Computed values

Task: estimate the r²SCAN+SOC result for orthorhombic MnScInTe3 (Cmcm).
Answer: orbital magnetic moment of manganese with spins along [−0.93 1 0] 0.045 μB and orbital magnetic moment of manganese with spins along [1 0.07 0] 0.042 μB